Simulation summary

Within r2SCAN+rVV10, I41/amd TiO2(112) on Pnma CaTiO3(010) is found to have a work of separation of 1.63 J/m², a shortest distance across of 1.86 Å and an interface dipole of 1.08 eV.
Within r2SCAN with HSE06 band edges, the Ni$_3$Ge/Si(110) contact is found to have an electron barrier of 0.591 eV and a hole barrier of 0.528 eV.
Within r2SCAN+rVV10 with HSE06 band edges, hexagonal Mg(10-11) on a high-temperature BaGeO$_3$(001) substrate (remark: this method failed a lab check: a barrier's change between two metals on one substrate) is found to have an electron barrier of 0.841 eV and a hole barrier of 4.66 eV.
Within r2SCAN+rVV10 with HSE06 band edges, Cmcm YGe(001) on P-3m1 Ge2As2Te5(0001) (remark: this method failed a lab check: a barrier's change between two metals on one substrate) is found to have an electron barrier of 0.0783 eV and a hole barrier of 0.373 eV.